Simulation summary

With ωB97M-V//r2SCAN+rVV10, we obtain for GeH$_{4}$ at the mono-H-terminated Si(110) surface, one H per topmost Si (coverage 0.80 per nm², intact) (remark: not checked against measurements) an adsorption energy (negative if bound) of -0.20 eV.

With ωB97M-V//r2SCAN+rVV10, we obtain for Si2Cl6 adsorbed on α-quartz SiO2(0001) with 9.7 geminal silanols per nm² (coverage 0.70 per nm², intact) (remark: the same calculation in r2SCAN+rVV10 missed its lab check) an adsorption energy (negative if bound) of -0.59 eV.

With HSE06-D3//r2SCAN+rVV10, we obtain for CoCp(CO)2 adsorbed on hydroxylated α-Al2O3(0001), with 15.3 bridging OH per nm² (coverage 0.73 per nm², intact) (remark: not checked against measurements) an adsorption energy (negative if bound) of -0.87 eV.

Calculations on AlMe2Cl adsorbed on β-Si3N4(0001) with 6.0 Cl and 6.0 NH per nm² (coverage 0.67 per nm², intact) with HSE06-D3//r2SCAN+rVV10 (remark: not checked against measurements; counts from the monomer, though the vapour can be largely dimers; at best metastable, as a reacted form is lower in r2SCAN+rVV10) yield an adsorption energy (negative if bound) of -0.51 eV.

With rev-vdW-DF2//r2SCAN+rVV10, we obtain for SOCl$_{2}$ precursor or reactant on a fluorinated monoclinic HfO$_{2}$(-111) surface with 18.3 fluorine atoms per nm² (coverage 0.76 per nm², intact) (remark: not checked against measurements; the surface is metastable, as it has a lower form; a bond of the surface opens) an adsorption energy (negative if bound) of -0.55 eV.

Calculations on C$_{2}$H$_{4}$ on Ru(0001) precovered with 0.25 ML O in hcp sites, (2×2) cell (coverage 0.99 per nm², intact) with r2SCAN+rVV10 (remark: not checked against measurements) yield an adsorption energy (negative if bound) of -1.33 eV.